Computed values

* rutile (titanium(IV) oxide), ruthenium atom occupying a titanium lattice site, total spin moment of 3 μB in the +1 charge state and 2 μB in the 0 charge state, with a metastable structure in the +1 charge state: HISS + one-dimensional multiphonon theory with HSE06 coupling (remark: depends on the cell's size; the host also self-traps holes; other routes probably dominate; such values missed their lab check badly, and real capture can be far faster) hole capture cross section by direct multiphonon emission at 300 K for the defect in charge state 0 1.4e-21 cm²
* a single W adatom on Ru(0001) with Cr in a quarter of its top layer: r²SCAN+rVV10 (remark: not checked against measurements; the added element's arrangement is assumed) hopping barrier along the easiest diffusion direction 1.216 eV
* GaN (P63mc) with As on 2.78% of the N sites (1.2×10²¹ cm⁻³), periodic array of neutral dopants, at the undoped r2SCAN lattice, no spin-orbit coupling: HSE06 on r²SCAN geometries (remark: not checked against measurements) v_doped/v_undoped (conduction band velocity, supercell folding corrected, at the filling level for one electron per dopant) 0.99, Bloch spectral weight of the unfolded CB where EF would lie if each dopant donated one electron 93 %, arsenic admixture in the conduction band at the level reached if each dopant gave one electron 0.7 %, site-projected conduction-band weight (replaced atom, before doping, at the level reached with one electron per dopant) 1.8 %
* osmium monosilicide (OsSi) [Pm-3m, #221], freestanding 0.73 nm thick membrane with (100) surface orientation, made, thickness 5 atomic layers, two Si-terminated surfaces, T = 300 K, I ∥ [010]: DFT-r2SCAN (remark: not checked against measurements; a lower magnetic state may have been missed; magnetic here, unlike the bulk, perhaps spuriously; functionals differ widely on its moments; another spin state competes) ballistic electrical conductance per unit transverse length 4.97 G₀/nm, conductance per unit cross-section in the ballistic limit 0.524 ×10¹⁵ S/m², bulk-normalized ballistic conductance per area 1.21, CRTA conductivity divided by the bulk value at identical τ 0.429, percentage of ballistic conductance carried by majority-spin electrons 34 %
* the reaction CH3C(CH)O* → CH2C(CH)O* + H* on Al/Ru-terminated RuAl(110): rev-vdW-DF2 breaking C-H bond distance at the TS 1.44 angstrom, ν‡ (magnitude of the imaginary frequency, fixed slab) 770 cm⁻¹, net adsorbate charge at the transition state from Bader analysis -1.21 e, zero-point energy correction to the forward activation energy -0.15 eV
* exchange reaction VCl4(g) + SiH(CH3)3(g) → VHCl3(g) + SiCl(CH3)3(g): r²SCAN-D4//ωB97X-D3(BJ) (remark: not checked against measurements) H(TS) − H(separated reactants) at 298 K on the doublet (S = 1/2) surface 74.1 kJ mol⁻¹
* indium gallium zinc oxide (InGaZnO4) [P2/m, #10], nitrogen atom occupying an oxygen lattice site paired with a nitrogen atom occupying an oxygen lattice site, Ga and Zn ordered in rows, charge +2, spin 1, on the O site with 2 Ga and 2 Zn at a mean 1.99 Å and the O site with 3 In and 1 Zn at a mean 2.12 Å, roughly C1 symmetry: DD-PBE0 on HSE06 geometries (remark: the ground state is unsure) total spin population on the Ga atoms 0.06 electrons, total spin population on the In atoms 0.04 electrons, total spin population on the N atoms 1.65 electrons, total spin population on the O atoms 0.15 electrons, total spin population on the Zn atoms 0.09 electrons
* parallel MgCl2/ZrS2 bilayer (MgCl2 on top) in AbC CaB stacking, stacking notation starts at the bottom, capitals mark anions, common in-plane lattice imposed on the layers: HSE06-D3(BJ) on r²SCAN+rVV10 geometries (remark: not checked against measurements; sensitive to the layer spacing, which this method didn't relax) E − E(AbC AbC) 78.56 meV per unit cell
* amorphous GaZnO_x (Ga/Zn = 1/1), O atom (bonded to 1 Ga and 2 Zn; to 1 Ga and 3 Zn without the defect; 2.10 Å from the defect) at interstitial H (charge +1; as a hydroxyl; nearest metals Ga at 2.4 Å, Zn at 2.6 Å, Zn at 2.9 Å, Ga at 3.2 Å and Zn at 3.2 Å): DFT-r2SCAN (remark: such values missed their lab check; a learned potential made the glass; includes a lasting rearrangement of the glass) ¹⁷O NMR quadrupolar coupling parameter C_Q -3.81 MHz, asymmetry parameter of the nuclear quadrupole interaction 0.64
* MgZnO2 (Pmc21) with H on 6.25% of the O sites (2.6×10²¹ cm⁻³), ordered alloy, periodic array of neutral dopants, site beside 2 Mg and 2 Zn, at the undoped r2SCAN lattice, site symmetry m, no spin-orbit coupling: LAK on r²SCAN geometries (remark: not checked against measurements; another form is close in energy, and other methods may prefer it) Fermi energy above the conduction band edge for jellium doping of the pure host to the same electron density 1.561 eV
* amorphous mixed oxide of indium, gallium and zinc in the atomic proportions 2:3:1, O atom (neighbours Ga at 1.86 Å (which has 4 O), In at 2.13 Å (5 O), In at 2.14 Å (6 O); 3.25 Å from the defect) at an O vacancy (charge +2; the missing O was bonded to 2 In and 1 Ga; nearest metals In at 2.1 Å, In at 2.4 Å, Ga at 2.8 Å, Ga at 3.1 Å and Zn at 3.3 Å): LAK on r²SCAN geometries (remark: such values missed their lab check; a learned potential made the glass; includes a lasting rearrangement of the glass) ¹⁷O NMR quadrupolar coupling parameter C_Q 4.87 MHz, asymmetry parameter of the nuclear quadrupole interaction 0.77
* niobium trialuminide (NbAl3) [I4/mmm, #139], phosphorus at an interstitial site, phosphorus in its most stable position, adjacent to 5 Al and 3 Nb, with off-site displacement of host Al: DFT-r2SCAN P vibrational energy ħω (lowest of three modes, frozen host lattice) 41 meV, ħω_2 of P in the frozen host (ω1 ≤ ω2 ≤ ω3) 44 meV, highest of the three localised-mode energies of phosphorus (frozen host) 52 meV
* zincblende boron nitride, manganese at an interstitial site, lowest-energy structure on the migration pathway: DFT-r2SCAN (remark: a rival form or path lies close; not checked against measurements) lowest principal elastic dipole moment at charge +2 and EF = Ev (positive sign: defect expands the lattice) 22.3 eV, middle of the three eigenvalues of the elastic dipole P, charge state q = +2, Fermi level pinned at the VBM, P > 0 for expansion 22.3 eV, largest principal value of the elastic dipole tensor in charge state +2 with the Fermi level at the VBM (positive for lattice expansion) 66.7 eV
* amorphous mixed oxide of indium, gallium and zinc in the atomic proportions 5:1:6, O atom (bonded to 3 In and 1 Zn at 2.05 to 2.24 Å), non-defective cell, melt-quench realization 6: r²SCAN with semicore states (remark: such values missed their lab check; a learned potential made the glass) ¹⁷O NMR quadrupolar coupling parameter C_Q 2.40 MHz
* an O vacancy near the interface of Al2O3 on Ge(001), 6.0 Å into the amorphous Al2O3 from interface 2, the lower (001) face of Ge against Al2O3, at a site bonded to 3 Al: DFT-r2SCAN (remark: one site in one model; one charge is only metastable; includes a wider rearrangement of the stack; not converged with the cell's size; a lower structure may be missing; the same calculation in HSE06 missed its lab check) defect level (+2/+1) above EV of germanium 0.75 eV
* reaction MoH2Cp2(g) + 4 SiHCl3(g) → MoSi2(s) + 2 SiCl4(g) + 5 C2H2(g) + H2(g) + 4 HCl(g): RPBE//rev-vdW-DF2 (remark: this method missed its lab check, putting depositions too far uphill) reaction energy from total electronic energies 11.23 eV, ΔG at 200 °C with each gas at 1 bar 5.76 eV, ΔG at 300 °C with each gas at 1 bar 4.73 eV, ΔG at 400 °C with each gas at 1 bar 3.70 eV
* monoclinic zirconium(IV) oxide, titanium atom occupying a zirconium lattice site paired with a silicon atom occupying a zirconium lattice site, charge +1, spin 1/2, about C1 symmetry, nucleus: Si with 4 O at 1.64 to 1.68 Å, part of the defect, 2.83 Å from the atom with the most spin: PBEsol on HSE06 geometries (remark: a lower, rearranged state exists) site spin magnetisation (Voronoi-cell integration) -0.002 electrons
* amorphous mixed oxide of indium, gallium and zinc in the atomic proportions 1:1:2, Ga atom (with a share of the trapped electrons; neighbours O at 1.87, 1.91 and 1.94 Å; nearest metal Zn at 2.46 Å; 1.51 Å from the defect) at an O vacancy with one H 2.1 Å away (charge -1; as H on metal; the missing O was bonded to 1 Ga and 3 Zn; the metals nearest to the vacant site are Ga at 1.5 Å, Zn at 1.7 Å, Zn at 1.8 Å, Zn at 2.0 Å and Zn at 3.3 Å): DFT-r2SCAN (remark: a learned potential made the glass; it may ionize in a larger cell; metals trap two of the electrons, and in HSE06 such forms are almost never as stable as charge +1) change in s-orbital occupation in the atomic sphere relative to the same atom in the defect-free structure 0.10
* HfO2 [Pca21], Sc on Hf's site next to Ta on Hf's site, charge -1, spin 1/2, about C1 symmetry, nucleus: Sc with 7 O at 2.12 to 2.34 Å, part of the defect, 3.67 Å from the atom with the most spin: DD-PBE0 on HSE06 geometries (remark: the electron may be partly the host's own) site spin magnetisation (Voronoi-cell integration) 0.001 electrons
* HfO2:Sc (Pca2₁, 6.25% cation-site substitution, 1.56% of O sites vacant for charge balance), (001) thin film, -1% epitaxial strain, one Hf30Sc2O63 SQS supercell, lowest unconstrained path found for ferroelectric switching of 32 f.u.: r²SCAN+rVV10 volume per cation site (TS) 32.79 Å3, calculated band gap (at the transition state) 4.08 eV
* adsorbed Ir(CH2CHCH2) on IrAl(110) (mixed Al/Ir termination, AlCl precoverage 5.9 nm⁻²), lateral cell area: 1.02 nm²: optB88-vdW//rev-vdW-DF2 (remark: the same calculation in rev-vdW-DF2 missed its lab check on clean surfaces; an adsorbed state may be short-lived) energy of formation from Ir(s), CH4(g) and H2(g) 1.60 eV, change in adsorbate binding energy from the clean surface (positive = weakened, negative = strengthened) -1.36 eV
* diamond cubic Si [Fd-3m], Au on Si's site next to interstitial Cr, charge -1, spin 2, about Cs symmetry, nucleus: Si with 3 Si at 2.34 to 2.36 Å, 1 Au at 2.48 Å and 1 Cr at 2.68 Å, 2.68 Å from the atom with the most spin, mean of 2 alike: DFT-HSE06 (remark: sensitive to the k-mesh; the isotropic part lacks core polarization) ²⁹Si principal hyperfine coupling constant (smallest in magnitude) 28.8 MHz, ²⁹Si principal hyperfine coupling constant (intermediate in magnitude) 30.7 MHz, silicon-29 hyperfine interaction along the principal axis of strongest coupling 41.6 MHz
* AlH2(Me-amd) adsorbed on Al-terminated Ni2Al3(10-11), Me-amd: N,N'-dimethylacetamidinate: r²SCAN+rVV10//rev-vdW-DF2 (remark: the same calculation in rev-vdW-DF2 missed its lab check) adsorption energy (negative values indicate binding) -3.15 eV, energy of formation from Al(s), CH4(g), NH3(g) and H2(g) 1.60 eV
* amorphous InGaO_x (In/Ga = 1/2), O atom (bonded to 3 Ga; 3.52 Å from the defect) at an O vacancy holding two H (charge +2; as one H on metal and a hydroxyl; the missing O was bonded to 3 Ga; nearest metals Ga at 2.0 Å, Ga at 2.1 Å, Ga at 2.3 Å, Ga at 2.8 Å and Ga at 3.1 Å): DFT-r2SCAN (remark: not checked against measurements; a learned potential made the glass; without the cell's charged background, about 0.2 eV higher per unit of positive charge; with the core hole its sign may differ) initial-state O 1s binding energy relative to the average for oxygen in the defect-free film 0.06 eV, O 1s binding energy shift in the initial-state approximation, relative to the same atom without the defect 0.11 eV
* NH/TiN(111) (1 ML, bulk-continuation N sites), O atom (bonded to C and Hf; accepting an H bond from N; one of 4 alike) of intact adsorbed Hf(OMe)4, areal coverage of 1.08 per square nanometer: PBEsol ΔSCF on r²SCAN+rVV10 geometries (remark: its lab check passed, but had no case like this; an idealized termination; the hole is probably overscreened in this small cell) binding energy of the O 1s photoemission line (zero at the Fermi level, calibrated using one measured line) 530.79 eV
* gas-phase ion-pair formation e⁻ + CoCp(CO)(OH2) → Co(CO)(OH2)⁺ + Cp⁻ + e⁻: ωB97M-V//ωB97X-D3(BJ) (remark: not checked against measurements; a ground state's spin is unsure) Eth (thermochemical, 0 K) 7.16 eV
* Hf [P63/mmc], F migration by the interstitial mechanism, at the highest saddle for diffusion in three dimensions, F next to 3 Hf: DFT-r2SCAN QTAIM atomic charge q(F) -0.88 e, F Bader volume 9.5 Å3
* reaction Hf(HN(CH3)2)(N(CH3)2)3(NH2)* → Hf(N(CH3)2)3(NH2)* + HN(CH3)2* on Hf/N-terminated HfN(100): rev-vdW-DF2 (remark: this method missed its lab check) reaction barrier measured from the adsorbed reactant 0.74 eV
* the gas-phase protolysis Pt(acac)2 + HN(CH3)2 → Pt(N(CH3)2)(acac) + Hacac, Hacac: acetylacetone (enol), acac: acetylacetonate: PW6B95-D3(BJ)//ωB97X-D3(BJ) (remark: the same calculation in ωB97M-V missed its lab check on activation energies) Δ‡H at 298 K (singlet PES, referenced to separated reactants) 94.8 kJ mol⁻¹
* bromellite (beryllium monoxide), potassium at an interstitial site: DFT-r2SCAN nearest-neighbour distance dNN of K (neighbour: O), charge +1 2.10 angstrom, nearest-neighbour distance dNN of K (neighbour: O), charge 0 2.09 angstrom
* Si-doped BP (F-43m, 3.12% of B sites substituted, 1.3×10²¹ cm⁻³), periodic dopants in the neutral charge state, lattice vectors of the r2SCAN-relaxed undoped host, spin-orbit effects omitted: HSE06 on r²SCAN geometries (remark: this method missed its lab check) calculated shift in band-gap energy when the undoped host is given as many electrons, balanced by a uniform positive background charge -0.033 eV, m*e,opt of the undoped host at matched carrier density with jellium compensation 0.407 m_e, bare plasma frequency ωp of the dopant-free host with equally many electrons in jellium 2.13 eV
* gas-phase dissociative electron attachment e⁻ + InCpMe2 → InMe2 + Cp⁻: CCSD(T)//ωB97X-D3(BJ) (remark: not checked against measurements) Eth (thermochemical, 0 K) 0.85 eV